Simulation summary

Task: estimate the MS2 result for trigonal Lu<sub>2</sub>YSc<sub>3</sub>O<sub>9</sub> (P3m1) ((0001)-plane biaxial strain: +1.5%).
Answer: calculated band gap E<sub>g</sub> 3.68 eV

Task: estimate the GGA-PBE result for luzonite-type InGa<sub>3</sub>P<sub>4</sub>.
Answer: volume per atom 22.5 Å^3/atom

Q: What does DFT-LDA give for hexagonal Pb<sub>3</sub>C<sub>2</sub>Ge (P6<sub>3</sub>mc)?
A: The volume per atom is 20.8 Å^3/atom.

Q: What does r2SCAN meta-GGA give for tetragonal TiNb<sub>3</sub>CN<sub>3</sub> (P4/mmm) ((001)-plane biaxial strain: +1%)?
A: The volume per atom is 10.7 Å^3/atom.